Simulation summary

r2SCAN predicts that ZrAuAgZn [Imm2] has a lattice constant a of 4.634 Å, a lattice constant b of 4.635 Å, a lattice constant c of 6.570 Å, a density of 10.86 g/cm³, a mean distance to the nearest neighbour of 2.840 Å and a mean distance from Zr to its 8 nearest neighbours of 2.840 Å.

r2SCAN predicts that GaB2P3 [P3m1] (at 16 GPa) has a lattice constant a of 3.283 Å, a lattice constant c of 8.293 Å, a density of 3.953 g/cm³, a mean distance to the nearest neighbour of 1.965 Å, a shortest distance from P to its first shell of neighbours of 1.905 Å and a longest distance from P to its first shell of neighbours of 1.986 Å.

PBEsol predicts that LiLa2NbO6 [R3] has a lattice constant a of 5.660 Å, a lattice constant c of 13.43 Å, a density of 6.332 g/cm³ and a mean distance to the nearest neighbour of 2.063 Å.

r2SCAN predicts that MgZnTe₂ [P-4m2] has a lattice constant a of 4.431 Å, a lattice constant c of 12.67 Å, a density of 4.603 g/cm³, a mean distance to the nearest neighbour of 2.710 Å, a shortest distance from Te to its first shell of neighbours of 2.668 Å and a longest distance from Te to its first shell of neighbours of 2.781 Å.

r2SCAN predicts that Cu₂InAlS₃Se [P1] has a lattice constant a of 5.474 Å, a lattice constant b of 5.479 Å, a lattice constant c of 6.693 Å, a density of 4.493 g/cm³ and a mean distance to the nearest neighbour of 2.322 Å.

r2SCAN predicts that ScInAl2N4 [Cm] has a lattice constant a of 10.12 Å, a lattice constant b of 3.065 Å, a lattice constant c of 5.377 Å, a density of 5.455 g/cm³, a mean distance to the nearest neighbour of 2.095 Å and a β of the conventional cell of 100.1 °.

r2SCAN gives Cu₂InGaSe₄ [I-4] a lattice constant a of 5.702 Å, a lattice constant c of 11.40 Å, a density of 5.622 g/cm³ and a mean distance to the nearest neighbour of 2.441 Å.

r2SCAN+rVV10 gives tin monoxide (SnO) [Pmn2₁] (+2% biaxial strain in the (001) plane) a lattice constant a of 3.369 Å, a lattice constant b of 5.872 Å, a density of 5.824 g/cm³, a mean distance to the nearest neighbour of 2.118 Å, a shortest distance from O to its first shell of neighbours of 2.118 Å and a longest distance from O to its first shell of neighbours of 2.139 Å. As measured, unstrained SnO (tetragonal, P4/nmm) has a density of 6.45 g/cm³ (298 K).